DFT results

MgMnO<sub>3</sub> [R-3] / r2SCAN+U / one-dimensional rms displacement of Mg atoms at 0 K 0.049 Å / one-dimensional rms displacement of Mn atoms at 0 K 0.034 Å / one-dimensional rms displacement of O atoms at 0 K 0.051 Å
AlCrMoO<sub>6</sub> [P4<sub>2</sub>nm] / r2SCAN+U / one-dimensional rms displacement of Al atoms at 0 K 0.044 Å / one-dimensional rms displacement of Cr atoms at 0 K 0.036 Å / one-dimensional rms displacement of Mo atoms at 0 K 0.030 Å / one-dimensional rms displacement of O atoms at 0 K 0.051 Å